DFT results

first intermediate in the aqueous cleavage of the B-O bond of B(OH)2-OSi(OH)3 (a cluster model of borosilicate glass) by HF, 4 further explicit waters, etchant at 1 mol/L, associative path; at this point: adduct by ωB97M-V/SMD//B3LYP-D4 -> Wiberg index of the scissile B–O bond to the leaving group 0.77, intrinsic atomic orbital partial charge on the central boron atom 0.95 e, IAO atomic charge on the departing O atom -0.92 e, Wiberg bond order (WBO) of the new boron–fluorine bond 0.69